DFT results

r2SCAN predicts that HfPd$_7$P$_2$ (I4/mmm, tetragonal) has a reflectance (450 nm) of 55 %, a reflectance (550 nm) of 54 %, a reflectance (633 nm) of 55 % and a reflectance (650 nm) of 55 %.
r2SCAN gives Ti$_6$MnSb$_2$ (P$\bar{6}$2m, hexagonal) a Curie Weiss temperature of 437 K.